Simulation summary

formula; theory; remark; result
KTaO3/YAl0.25In0.75O3 on SrTiO3(001); a dielectric-dependent hybrid + spin-orbit coupling; -; "hole barrier from the first layer into the second -0.429 eV; computed first layer's gap 3.854 eV; computed second layer's gap 5.338 eV"
Al0.1875Ga0.8125As0.375Sb0.625/InAs on InAs(001); HSE06 + spin-orbit coupling; -; "hole barrier from the first layer into the second 0.421 eV; computed second layer's gap 0.300 eV"
GaN/Al0.25Ga0.75N on In0.125Al0.875N(10−10); HSE06 + spin-orbit coupling; this method failed a lab check: barrier for holes; hole barrier from the first layer into the second 0.220 eV
junction between SrTiO3 and SrGe0.75Zr0.25O3, coherently strained to (001)-oriented Sr0.5Pb0.5TiO3; a dielectric-dependent hybrid + spin-orbit coupling; -; "hole barrier from the first layer into the second 0.255 eV; computed first layer's gap 3.439 eV; computed second layer's gap 4.642 eV"
junction between PbHfO3 and BaTiO3, coherently strained to (001)-oriented PbHfO3; a dielectric-dependent hybrid + spin-orbit coupling; -; "hole barrier from the first layer into the second 0.448 eV; computed first layer's gap 3.484 eV; computed second layer's gap 3.007 eV"
junction between NaNbO3 and BaTiO3, coherently strained to (001)-oriented KTaO3; a dielectric-dependent hybrid + spin-orbit coupling; -; "hole barrier from the first layer into the second -0.075 eV; computed first layer's gap 3.147 eV; computed second layer's gap 3.197 eV"
junction between NaSbO3 and BiGa0.25Al0.75O3, coherently strained to (001)-oriented BiGa0.25Al0.75O3; a dielectric-dependent hybrid + spin-orbit coupling; -; "hole barrier from the first layer into the second -1.875 eV; computed first layer's gap 4.002 eV; computed second layer's gap 3.081 eV"
junction between AgTaO3 and KTaO3, coherently strained to (001)-oriented KTaO3; a dielectric-dependent hybrid + spin-orbit coupling; -; "hole barrier from the first layer into the second 0.693 eV; computed first layer's gap 3.232 eV; computed second layer's gap 3.775 eV"
junction between β-Al0.25In0.5Ga1.25O3 and β-Ga1.75In0.25O3, coherently strained to (−201)-oriented β-Al0.25In0.5Ga1.25O3; a dielectric-dependent hybrid + spin-orbit coupling; this method failed a lab check: barrier for holes; hole barrier from the first layer into the second 0.188 eV
junction between KNb0.75Ta0.25O3 and KNbO3, coherently strained to (001)-oriented NaTa0.25Nb0.75O3; a dielectric-dependent hybrid + spin-orbit coupling; -; "hole barrier from the first layer into the second -0.047 eV; computed first layer's gap 3.143 eV; computed second layer's gap 2.996 eV"
CaZrO3/La0.5Bi0.5ScO3 on La0.5Bi0.5ScO3(001); a dielectric-dependent hybrid + spin-orbit coupling; -; "hole barrier from the first layer into the second -1.278 eV; computed first layer's gap 6.110 eV; computed second layer's gap 3.841 eV"
junction between Zn0.25Mg0.75Se0.875Te0.125 and InP, coherently strained to (110)-oriented InP; HSE06 + spin-orbit coupling; -; "hole barrier from the first layer into the second -0.759 eV; computed first layer's gap 2.762 eV; computed second layer's gap 1.384 eV"
junction between Na0.5K0.5NbO3 and BaTiO3, coherently strained to (001)-oriented Na0.5K0.5NbO3; a dielectric-dependent hybrid + spin-orbit coupling; -; "hole barrier from the first layer into the second -0.288 eV; computed first layer's gap 3.067 eV; computed second layer's gap 3.198 eV"
junction between YIn0.75Sc0.25O3 and LaSc0.75Al0.25O3, coherently strained to (001)-oriented SrTiO3; a dielectric-dependent hybrid + spin-orbit coupling; -; "hole barrier from the first layer into the second 0.079 eV; computed first layer's gap 5.513 eV; computed second layer's gap 6.288 eV"
junction between PbTi0.75Zr0.25O3 and CaSnO3, coherently strained to (001)-oriented SrTiO3; a dielectric-dependent hybrid + spin-orbit coupling; -; "hole barrier from the first layer into the second 1.986 eV; computed first layer's gap 2.437 eV; computed second layer's gap 5.189 eV"
junction between Pb0.5Sr0.5HfO3 and BaTi0.75Zr0.25O3, coherently strained to (001)-oriented Pb0.5Sr0.5HfO3; a dielectric-dependent hybrid + spin-orbit coupling; -; "hole barrier from the first layer into the second 0.499 eV; computed first layer's gap 4.271 eV; computed second layer's gap 3.329 eV"
junction between Ga0.6875Al0.3125N and GaN, coherently strained to (0001)-oriented AlN; HSE06 + spin-orbit coupling; this method failed a lab check: barrier for holes; hole barrier from the first layer into the second -0.272 eV
junction between LaScO3 and Sr0.5Ba0.5TiO3, coherently strained to (001)-oriented Sr0.5Ba0.5TiO3; a dielectric-dependent hybrid + spin-orbit coupling; -; "hole barrier from the first layer into the second -0.218 eV; computed first layer's gap 6.211 eV; computed second layer's gap 3.286 eV"
GaN/In0.1875Al0.5Ga0.3125N on GaN(0001); HSE06 + spin-orbit coupling; this method failed a lab check: barrier for holes; hole barrier from the first layer into the second 0.126 eV
junction between Pb0.5Ba0.5SnO3 and LaLuO3, coherently strained to (001)-oriented Pb0.5Ba0.5SnO3; a dielectric-dependent hybrid + spin-orbit coupling; -; "hole barrier from the first layer into the second -0.436 eV; computed first layer's gap 3.025 eV; computed second layer's gap 6.594 eV"
junction between SrTi0.5Sn0.5O3 and KNb0.25Ta0.75O3, coherently strained to (001)-oriented SrTi0.5Sn0.5O3; a dielectric-dependent hybrid + spin-orbit coupling; -; "hole barrier from the first layer into the second -0.270 eV; computed first layer's gap 5.251 eV; computed second layer's gap 3.466 eV"
junction between Pb0.5Sr0.5SnO3 and LaInO3, coherently strained to (001)-oriented NdScO3; a dielectric-dependent hybrid + spin-orbit coupling; -; "hole barrier from the first layer into the second 0.303 eV; computed first layer's gap 3.345 eV; computed second layer's gap 4.915 eV"
GaAs0.9375P0.0625/Ge on Ge(110); HSE06 + spin-orbit coupling; -; "hole barrier from the first layer into the second -0.603 eV; computed first layer's gap 1.350 eV; computed second layer's gap 0.716 eV"
junction between Pb0.5Sr0.5ZrO3 and PbHfO3, coherently strained to (001)-oriented PbHfO3; a dielectric-dependent hybrid + spin-orbit coupling; -; "hole barrier from the first layer into the second 0.046 eV; computed first layer's gap 4.290 eV; computed second layer's gap 3.484 eV"